{"compound": "Ba-Zn-Bi compound Ba₄Zn₅Bi", "space_group": "No. 12", "method": "PBEsol", "density of states within about 0.4 eV of the Fermi level [states/eV per atom]": 0.717, "shear modulus (Hill average) [GPa]": 12.68, "Young's modulus (Hill average) [GPa]": 32.61, "highest zone-centre vibration of the computed cell [cm⁻¹]": 173.4, "Poisson's ratio (Hill average)": 0.286, "longitudinal speed of sound in a polycrystal [km/s]": 2.616}
{"compound": "Sn3Ge4C3", "space_group": "Cm", "method": "PBEsol", "remark": "doubtful: the k-mesh, or the interpolation on it, may be too coarse", "density of states within about 0.4 eV of the Fermi level [states/eV per atom]": 0.232}
{"compound": "Ni-Pt-Al compound Ni₂Pt₂Al", "space_group": "No. 12", "method": "SG4", "density of states within about 0.4 eV of the Fermi level [states/eV per atom]": 1.107, "highest zone-centre vibration of the computed cell [cm⁻¹]": 336.4, "energy of mixing from Ni4Al and Pt4Al in the I4/m structure [meV/atom]": -78.02}
{"compound": "OsO2", "space_group": "Pa-3", "method": "HSE06", "density of states within about 0.4 eV of the Fermi level [states/eV per atom]": 0.300}
{"compound": "strontium titanium ruthenium oxide Sr₂TiRuO₆", "space_group": "No. 225", "method": "SCAN", "density of states within about 0.4 eV of the Fermi level [states/eV per atom]": 0.208, "spin polarisation near the Fermi level [%]": -98.01, "largest spin moment on one atom [μB]": 1.416}
{"compound": "In₂Ge₂Ga₂Te₅Se", "space_group": "No. 38", "method": "r2SCAN", "density of states within about 0.4 eV of the Fermi level [states/eV per atom]": 0.360, "highest zone-centre vibration of the computed cell [cm⁻¹]": 197.6}
{"compound": "Ta2PdSb3", "space_group": "P-4m2", "method": "vdW-DF2", "density of states within about 0.4 eV of the Fermi level [states/eV per atom]": 0.642}
{"compound": "Ta-Mo compound TaMo₅", "space_group": "No. 2", "method": "SOGGA", "density of states within about 0.4 eV of the Fermi level [states/eV per atom]": 0.529}